First-principles data

Task: estimate the LAK on r²SCAN geometries result for an O atom (bonded to 1 Ga and 3 Zn; 2.86 Å from the defect) at interstitial H (charge -1; as H on metal; nearest metals Zn at 1.6 Å, Zn at 1.8 Å, Zn at 3.1 Å, Zn at 3.2 Å and Ga at 3.3 Å) in amorphous Ga-Zn oxide (Ga:Zn = 1:5) (remark: such values missed their lab check; a learned potential made the glass; usually not the lowest form at this charge).
Answer: ¹⁷O quadrupolar coupling constant C_Q 2.28 MHz

Q: What does LAK on r²SCAN geometries give for an O atom (bonded to 3 In and 1 Ga; 2.61 Å from the defect) at an O vacancy holding one H (charge -1; as H on metal; the missing O was bonded to 2 Ga; nearest metals Ga at 1.4 Å, Ga at 1.7 Å, Ga at 2.6 Å, In at 2.9 Å and In at 3.5 Å) in amorphous In-Ga oxide (In:Ga = 1:2) (remark: such values missed their lab check; a learned potential made the glass; metals trap two of the electrons, and in HSE06 such forms are almost never as stable as charge +1)?
A: The ¹⁷O quadrupolar coupling constant C_Q is 3.36 MHz.

Task: estimate the LAK on r²SCAN geometries result for an O atom (neighbours Ga at 1.81 Å (which has 4 O), Zn at 1.93 Å (4 O), Ga at 2.21 Å (5 O); 2.85 Å from the defect) at interstitial H (charge -1; as H on metal; nearest metals Zn at 1.6 Å, Zn at 1.7 Å, Ga at 2.7 Å, Zn at 3.0 Å and Ga at 3.5 Å) in amorphous Ga-Zn oxide (Ga:Zn = 1:2) (remark: such values missed their lab check; a learned potential made the glass; usually not the lowest form at this charge; includes a lasting rearrangement of the glass).
Answer: ¹⁷O quadrupolar coupling constant C_Q -4.99 MHz and EFG asymmetry parameter η 0.77

Task: estimate the r2SCAN result for an O atom (neighbours Ga at 1.84 Å (which has 4 O), Ga at 1.97 Å (3 O), In at 2.14 Å (6 O); 2.52 Å from the defect) at an O vacancy with one H 2.6 Å away (charge -1; as H on metal; the missing O was bonded to 1 In and 2 Ga; the metals nearest to the vacant site are Ga at 1.4 Å, In at 1.9 Å, Ga at 2.1 Å, Zn at 3.1 Å and Ga at 3.4 Å) in amorphous oxide with a metal composition of In:Ga:Zn = 1:4:1 (remark: such values missed their lab check; a learned potential made the glass; metals trap two of the electrons, and in HSE06 such forms are almost never as stable as charge +1).
Answer: ¹⁷O quadrupolar coupling constant C_Q 5.58 MHz and EFG asymmetry parameter η 0.27